Simulation summary

DFT-r2SCAN gives the (110) surface plane of MgZrIrAl (F-43m) (6.8 Å slab) a mean nearest-neighbour distance of 2.644 angstrom, a vertical distance between the film's topmost and bottommost nuclei of 6.492 angstrom and a minimum atomic pair distance r_min of 2.570 angstrom. DFT-r2SCAN gives the (110) surface of Zr8N3O2 (C2/m) (11.0 Å film) a mean nearest-neighbour distance of 2.214 angstrom, a vertical distance between the film's topmost and bottommost nuclei of 9.319 angstrom and a minimum atomic pair distance r_min of 2.139 angstrom. DFT-PBEsol gives the (100) surface of FeIr2 (C2/m) (4.7 Å film) (remark: not the ground state) a mean nearest-neighbour distance of 2.484 angstrom, a vertical distance between the film's topmost and bottommost nuclei of 3.232 angstrom and a minimum atomic pair distance r_min of 2.462 angstrom. DFT-PBEsol predicts that a (110)-oriented slab of LaAu2 (~8 Å thick, outermost Au replaced by Cu) has a mean nearest-neighbour distance of 2.722 angstrom, a geometric thickness (center to center of the outermost atoms) of 6.400 angstrom and a shortest interatomic distance between a substituted site and the remainder of the film of 2.533 angstrom. DFT-r2SCAN predicts that the (11-20) surface of BaMgCu2 (R-3m) (4.5 Å film) has a mean nearest-neighbour distance of 2.637 angstrom, a vertical distance between the film's topmost and bottommost nuclei of 2.790 angstrom and a minimum atomic pair distance r_min of 2.412 angstrom. DFT-r2SCAN predicts that the (110) surface plane of MgSc3Ru2 (P4/mmm) (4.5 Å slab) has a mean nearest-neighbour distance of 2.644 angstrom, a vertical distance between the film's topmost and bottommost nuclei of 2.309 angstrom and a minimum atomic pair distance r_min of 2.528 angstrom. DFT-r2SCAN predicts that the (101) surface plane of TiNb2Ga4 (I4/mmm) (12.6 Å slab) has a mean nearest-neighbour distance of 2.653 angstrom, a vertical distance between the film's topmost and bottommost nuclei of 10.88 angstrom and a minimum atomic pair distance r_min of 2.595 angstrom. DFT-r2SCAN gives the (110) surface plane of Hf4NiGe4 (C2/m) (3.5 Å slab) a mean nearest-neighbour distance of 2.579 angstrom, a vertical distance between the film's topmost and bottommost nuclei of 3.372 angstrom and a minimum atomic pair distance r_min of 2.426 angstrom. DFT-HSE06 predicts that the (100) surface of Bi2O2S (Pnnm) (3.8 Å film) has a mean nearest-neighbour distance of 2.230 angstrom, a vertical distance between the film's topmost and bottommost nuclei of 2.201 angstrom and a minimum atomic pair distance r_min of 2.077 angstrom. DFT-HSE06 predicts that the (100) surface of BaSr2O3 (Immm) (7.4 Å film) has a mean nearest-neighbour distance of 2.376 angstrom, a vertical distance between the film's topmost and bottommost nuclei of 5.472 angstrom and a minimum atomic pair distance r_min of 2.340 angstrom. DFT-r2SCAN gives the (100) surface of Hf2PdSi2 (Immm) (7.6 Å film) a mean nearest-neighbour distance of 2.540 angstrom, a vertical distance between the film's topmost and bottommost nuclei of 5.772 angstrom and a minimum atomic pair distance r_min of 2.369 angstrom. DFT-PBEsol gives the (11-20) surface plane of Fe3Ni5 (R3m) (4.9 Å slab) a mean nearest-neighbour distance of 2.364 angstrom, a vertical distance between the film's topmost and bottommost nuclei of 3.794 angstrom and a minimum atomic pair distance r_min of 2.344 angstrom. DFT-PBEsol predicts that the (100) surface of MnGa3 (P42/mnm) (6.2 Å film) (remark: doubtful) has a mean nearest-neighbour distance of 2.412 angstrom, a vertical distance between the film's topmost and bottommost nuclei of 4.649 angstrom and a minimum atomic pair distance r_min of 2.228 angstrom. DFT-r2SCAN predicts that the (11-20) surface plane of V2AlN (R-3m) (5.7 Å slab) has a mean nearest-neighbour distance of 2.114 angstrom, a vertical distance between the film's topmost and bottommost nuclei of 4.542 angstrom and a minimum atomic pair distance r_min of 1.857 angstrom. DFT-HSE06 predicts that the (100) surface plane of Ag2InBS4 (I-4) (11.1 Å slab) has a mean nearest-neighbour distance of 2.128 angstrom, a vertical distance between the film's topmost and bottommost nuclei of 11.11 angstrom and a minimum atomic pair distance r_min of 1.877 angstrom. DFT-PBEsol predicts that the (11-20) surface of YFeGe2 (R-3m) (8.0 Å film) (remark: not the ground state; doubtful) has a mean nearest-neighbour distance of 2.512 angstrom, a vertical distance between the film's topmost and bottommost nuclei of 6.302 angstrom and a minimum atomic pair distance r_min of 2.385 angstrom. DFT-PBEsol predicts that the (110) surface of In3Ga2Sn2 (C2/m) (9.1 Å film) has a mean nearest-neighbour distance of 2.873 angstrom, a vertical distance between the film's topmost and bottommost nuclei of 7.144 angstrom and a minimum atomic pair distance r_min of 2.713 angstrom. DFT-r2SCAN gives the (10-10) surface plane of LiYCu2P2 (P-3m1) (13.6 Å slab) a mean nearest-neighbour distance of 2.394 angstrom, a vertical distance between the film's topmost and bottommost nuclei of 12.55 angstrom and a minimum atomic pair distance r_min of 2.193 angstrom. DFT-HSE06 predicts that the (110) surface plane of SrSbO2Cl (P21/m) (10.5 Å slab) has a mean nearest-neighbour distance of 2.258 angstrom, a vertical distance between the film's topmost and bottommost nuclei of 9.828 angstrom and a minimum atomic pair distance r_min of 1.912 angstrom. DFT-r2SCAN gives the (10-10) surface plane of Sc6RuGe2 (P-62m) (18.7 Å slab) a mean nearest-neighbour distance of 2.771 angstrom, a vertical distance between the film's topmost and bottommost nuclei of 17.25 angstrom and a minimum atomic pair distance r_min of 2.670 angstrom. DFT-HSE06 gives the (11-20) surface of InAl3PAs3 (R3m) (6.1 Å film) a mean nearest-neighbour distance of 2.423 angstrom, a vertical distance between the film's topmost and bottommost nuclei of 4.608 angstrom and a minimum atomic pair distance r_min of 2.318 angstrom. DFT-PBEsol predicts that the (001) surface plane of Mg2YGa4 (C2/c) (8.6 Å slab) has a mean nearest-neighbour distance of 2.626 angstrom, a vertical distance between the film's topmost and bottommost nuclei of 7.600 angstrom and a minimum atomic pair distance r_min of 2.438 angstrom. DFT-HSE06 gives the (11-20) surface plane of MgCdSSe (P3m1) (4.2 Å slab) a mean nearest-neighbour distance of 2.454 angstrom, a vertical distance between the film's topmost and bottommost nuclei of 2.534 angstrom and a minimum atomic pair distance r_min of 2.372 angstrom. DFT-PBEsol predicts that the (11-20) surface of SnTe2 (P-3m1) (10.7 Å film) has a mean nearest-neighbour distance of 2.951 angstrom, a vertical distance between the film's topmost and bottommost nuclei of 8.481 angstrom and a minimum atomic pair distance r_min of 2.913 angstrom. DFT-PBEsol predicts that the (111) surface plane of Sc3Sn (Pm-3m) (5.1 Å slab) has a mean nearest-neighbour distance of 3.092 angstrom, a vertical distance between the film's topmost and bottommost nuclei of 2.607 angstrom and a minimum atomic pair distance r_min of 3.092 angstrom. DFT-r2SCAN gives the (11-20) surface of SrNiCuSi (P-6m2) (8.1 Å film) a mean nearest-neighbour distance of 2.470 angstrom, a vertical distance between the film's topmost and bottommost nuclei of 7.217 angstrom and a minimum atomic pair distance r_min of 2.216 angstrom. DFT-r2SCAN gives the (100) surface plane of Pd2AsTe (P21/c) (8.1 Å slab) a mean nearest-neighbour distance of 2.517 angstrom, a vertical distance between the film's topmost and bottommost nuclei of 6.151 angstrom and a minimum atomic pair distance r_min of 2.452 angstrom. DFT-r2SCAN predicts that the (110) surface plane of Fe4Pt5 (I4/mmm) (17.0 Å slab) has a mean nearest-neighbour distance of 2.636 angstrom, a vertical distance between the film's topmost and bottommost nuclei of 15.24 angstrom and a minimum atomic pair distance r_min of 2.596 angstrom. DFT-PBEsol gives a (010)-oriented slab of LaCo2Zn5 (about 7 Å thick, orientation given in the ordered crystal's axes, with silver in place of the outermost zinc) a mean nearest-neighbour distance of 2.499 angstrom, a geometric thickness (center to center of the outermost atoms) of 6.442 angstrom and a shortest interatomic distance between a substituted site and the remainder of the film of 2.626 angstrom. DFT-r2SCAN gives the (001) surface plane of Mg5YAg6 (P2/m) (21.3 Å slab) a mean nearest-neighbour distance of 2.855 angstrom, a vertical distance between the film's topmost and bottommost nuclei of 19.16 angstrom and a minimum atomic pair distance r_min of 2.766 angstrom. DFT-r2SCAN predicts that the (001) surface plane of VPd (P4/nmm) (11.9 Å slab) has a mean nearest-neighbour distance of 2.583 angstrom, a vertical distance between the film's topmost and bottommost nuclei of 10.37 angstrom and a minimum atomic pair distance r_min of 2.571 angstrom. DFT-r2SCAN predicts that the (001) surface of Ti2As (Pnma) (12.2 Å film) has a mean nearest-neighbour distance of 2.562 angstrom, a vertical distance between the film's topmost and bottommost nuclei of 10.44 angstrom and a minimum atomic pair distance r_min of 2.524 angstrom.